r²SCAN+rVV10 gives Ru(EtCp)2 adsorbed on bare monoclinic HfO2(-111) (coverage 0.76 × 10¹⁴ cm⁻², molecular state) an E_def(surface) of 0.19 eV, a molecular deformation energy on adsorption of 0.08 eV, an interaction energy of the deformed adsorbate and surface of -1.52 eV and an E_ads,nl (nonlocal dispersion part of the adsorption energy) of -0.78 eV.
r²SCAN+rVV10 gives AlMeCl2 adsorbed on Si(100)-(2×1), with one Cl on each dimer atom (coverage 0.85 × 10¹⁴ cm⁻², molecular state) (remark: at best metastable, as a reacted form is lower in r2SCAN+rVV10) an E_def(surface) of 0.04 eV, a molecular deformation energy on adsorption of 0.06 eV, an interaction energy of the deformed adsorbate and surface of -0.53 eV and an E_ads,nl (nonlocal dispersion part of the adsorption energy) of -0.25 eV.
r²SCAN+rVV10 predicts that Zr(MeCp)2Me(OMe) adsorbed on hydroxylated α-Al2O3(0001), with 15.3 bridging OH per nm² (coverage 0.73 per nm², intact) has an E_def(surface) of 0.03 eV, a molecular deformation energy on adsorption of 0.12 eV, an interaction energy of the deformed adsorbate and surface of -1.14 eV and an E_ads,nl (nonlocal dispersion part of the adsorption energy) of -0.67 eV.
r²SCAN+rVV10 gives Si(nPr)Cl3 adsorbed on α-cristobalite SiO2(101) with 2.4 OSiMe3 and 2.4 OH per nm² (coverage 0.61 per nm², intact) (remark: one of several forms of this termination) an E_def(surface) of 0.05 eV, a molecular deformation energy on adsorption of 0.01 eV, an interaction energy of the deformed adsorbate and surface of -0.63 eV and an E_ads,nl (nonlocal dispersion part of the adsorption energy) of -0.48 eV.
r²SCAN+rVV10 predicts that 1,3-dimethylimidazol-2-ylidene adsorbed on TiN(111), with a full layer of NH in the places of the next N (coverage 1.08 × 10¹⁴ cm⁻², molecular state) (remark: an idealized termination) has an E_def(surface) of 0.07 eV, a molecular deformation energy on adsorption of 0.01 eV, an interaction energy of the deformed adsorbate and surface of -0.71 eV and an E_ads,nl (nonlocal dispersion part of the adsorption energy) of -0.43 eV.
r²SCAN+rVV10 predicts that Hf(OiPr)4 adsorbed on amorphous Si3N4 with 4.3 NH2 and 4.3 NH per nm² (coverage 0.43 × 10¹⁴ cm⁻², molecular state) (remark: partly dissociated, with a bond stretched by over 18%; one small patch, and a learned potential made the glass; the surface is metastable, as it has a lower form; a bond of the surface opens) has an E_def(surface) of 2.48 eV, a molecular deformation energy on adsorption of 1.67 eV, an interaction energy of the deformed adsorbate and surface of -6.13 eV and an E_ads,nl (nonlocal dispersion part of the adsorption energy) of -0.94 eV.